Simulation summary

- NiPt3Si4 [Pm, no. 6], (11-1) surface plane, spin-paired calculation: PBEsol specific surface energy 1.53 J/m2
- Sc2Co3Si5 [C2/c, no. 15], (001) surface plane: r2SCAN specific surface energy 1.57 J/m2